First-principles data

With r2SCAN+rVV10 with HSE06 band edges, we obtain for monoclinic ScAl3N4 (010) [wurtzite (11-20)] with a cubic Ca (110) overlayer (remark: this method failed a lab check: a barrier's change between two metals on one substrate) a φ_Bn of 2.03 eV and a φ_Bp of 3.01 eV. Calculations on PdGa5 deposited on AlGaN2 (0001) with r2SCAN with HSE06 band edges (remark: this method failed its lab check) yield a φ_Bn of 1.73 eV and a φ_Bp of 2.45 eV. Calculations on Zr3Si2 deposited on Si (001), with interfacial Pt with r2SCAN with HSE06 band edges (remark: this method failed its lab check) yield a φ_Bn of 0.33 eV and a φ_Bp of 0.79 eV. Calculations on Al deposited on ZnTe (110) with r2SCAN with HSE06 band edges (remark: this method failed a lab check: a barrier's change between two contacts on one III–V crystal; this method failed a lab check: a barrier's change between two nitrides or other such compounds on Si or Ge) yield a φ_Bn of 1.10 eV and a φ_Bp of 0.85 eV. With r2SCAN with HSE06 band edges, we obtain for MoIr3 deposited on H-terminated diamond (111) (remark: this method failed its lab check) a φ_Bn of 4.32 eV and a φ_Bp of 0.98 eV. With r2SCAN with HSE06 band edges, we obtain for ScSi deposited on Ga2AsSb (110) (remark: this method failed a lab check: a barrier's change between two contacts on one III–V crystal; this method failed a lab check: a barrier's change between two nitrides or other such compounds on Si or Ge) a φ_Bn of 0.00 eV and a φ_Bp of 0.41 eV. Calculations on an amorphous BO0.91N0.39/4H-SiC gate stack with r2SCAN with hybrid band edges (remark: a learned potential made the glass; this method failed a lab check: barrier for electrons) yield an electron tunneling barrier of 3.73 eV. Calculations on the Bi (0001)/CaF2 (110) interface with r2SCAN+rVV10 with HSE06 band edges yield a φ_Bn of 5.11 eV. With r2SCAN with hybrid band edges, we obtain for an amorphous Tb0.6Sc0.4O1.5/4H-SiC gate stack (remark: a learned potential made the glass; this method failed a lab check: barrier for electrons; 4f levels left out) an electron tunneling barrier of 0.234 eV. With r2SCAN+rVV10 with HSE06 band edges, we obtain for tetragonal WO3 (001) with a cubic ThTe (100) overlayer (remark: this method failed a lab check: a barrier's change between two metals on one substrate) a φ_Bn of -1.02 eV and a φ_Bp of 2.68 eV. With r2SCAN with HSE06 band edges, we obtain for Sc3Si5 deposited on 4H-SiC (000-1) (remark: this method failed its lab check) a φ_Bn of 0.73 eV and a φ_Bp of 2.41 eV. Calculations on TaRh3 deposited on InGaAs2 (110) with r2SCAN with HSE06 band edges (remark: this method failed its lab check) yield a φ_Bn of 0.01 eV and a φ_Bp of 0.51 eV. Calculations on cubic SrTiO3 (100) with a hexagonal Hf (0001) overlayer with r2SCAN+rVV10 with HSE06 band edges (remark: this method failed a lab check: a barrier's change between two metals on one substrate) yield a φ_Bn of 0.04 eV and a φ_Bp of 3.29 eV. Calculations on amorphous Y0.6P0.4O1.9 on 4H-SiC with r2SCAN with hybrid band edges (remark: a learned potential made the glass; this method failed a lab check: barrier for electrons) yield an electron tunneling barrier of 1.761 eV. With r2SCAN with HSE06 band edges, we obtain for PtTe2 deposited on AlGaN2 (000-1) (remark: this method failed its lab check) a φ_Bn of 2.58 eV and a φ_Bp of 1.60 eV. Calculations on La2Ni3 deposited on 3C-SiC (110) with r2SCAN with HSE06 band edges (remark: this method failed its lab check) yield a φ_Bn of 0.57 eV and a φ_Bp of 1.65 eV.